DFT results

Formula  Symmetry  System  Method  Static dielectric constant
ScInN2  #166  -1.6% biaxial strain in the (0001) plane  PBEsol  38.2
Ga5AlN6  P3m1  -1.2% biaxial strain in the (10-10) plane  r2SCAN  9.4
Rb2PdF6  #225  -  PBEsol  5.8
Mg4Se3Te  #156  -  PBEsol  7.6